Crystal	System	Theory	Remark	Stable charge state q for any E_F in the a-InGaZnO4 gap [e]
Sn_Ga close to the interface of the a-SiO2/a-InGaZnO4 heterostructure, model no. 2	z = 2.5 Å into amorphous InGaZnO4, with z = 0 at interface 1	TASK	one site in one model; shallow levels aren't counted; includes a wider rearrangement of the stack	1